DFT results

We ran PBEsol on monoclinic Y₄GaTeSe₂ (P2/m, no. 10) and found that its D(E) averaged from about 0.4 eV below to about 0.4 eV above EF is 0.396 states/eV per atom.